PET-OMAD-S (machine-learned potential) predicts that W$_2$GaC (R3m) (+2.4% biaxial strain in the (0001) plane, other dimensions held) has a lowest zone-center optical phonon frequency (negative if imaginary) of 101.3 1/cm.
MACE-MPA-0 (machine-learned potential) gives CaSc$_2$HfO$_6$ (R$\bar{3}$) a bulk modulus B$_0$ of 96 GPa.
SevenNet-0 (machine-learned potential) gives Ba$_3$Tl$_2$O$_5$Se (P4/mmm) (remark: without LO-TO splitting) a top zone-centre optical mode of 474 1/cm.
LAK gives YFe2Si2 (I4/mmm) a near-Fermi-level density of states (DOS, window half-width ≈ 0.2 eV) of 0.780 states/eV per atom.
rigid-ion Morse (force field) predicts that ordered Mg$_{0.5}$Zn$_{0.5}$O (P4/nmm) (2 + 2 superlattice) has a volume per atom of 9.3 Å3/atom.
r2SCAN+D3(BJ) gives Ga$_2$Al$_5$As$_2$Sb$_5$ (R3m) (remark: doubtful: it includes the strain energy of another functional's geometry) a formation energy of -0.28 eV per atom.
GGA-PBEsol gives Zr$_3$Ti$_3$Ge$_2$As (P$\bar{6}$2m) (-1% biaxial strain in the (0001) plane) a volume per atom of 17.3 Å3/atom.
SevenNet-0 (machine-learned potential) gives CsRb$_3$K$_2$As$_2$ (P3m1) (+2% uniaxial strain along [0001], other dimensions held) (remark: without LO-TO splitting) a top zone-centre optical mode of 93 1/cm.